Calculated properties

Task: estimate the PBEsol result for the (0001) surface plane of barium aluminum nitride Ba3AlN3 [P63/m] (film thickness 11.1 Å).
Answer: surface energy 0.4 J/m^2